DFT results

Calculations on tetragonal LaMg2PN4 in I-42m with r²SCAN+U ΔSCF, scaled to measurement yield an estimated E_abs (Ce³⁺, lowest 4f→5d) of 2.49 eV. Calculations on hexagonal Ba7SiO4(BO3)3Br in P63mc with r²SCAN+U ΔSCF, scaled to measurement (remark: in a strongly distorted host) yield an estimated E_abs (Ce³⁺, lowest 4f→5d) of 3.58 eV. Calculations on BaSrSF2 in P3m1 with r²SCAN+U ΔSCF, scaled to measurement yield an estimated E_abs (Ce³⁺, lowest 4f→5d) of 3.45 eV. Calculations on orthorhombic LaAlBr6 in Pnna with r²SCAN+U ΔSCF, scaled to measurement yield an estimated E_abs (Ce³⁺, lowest 4f→5d) of 3.51 eV.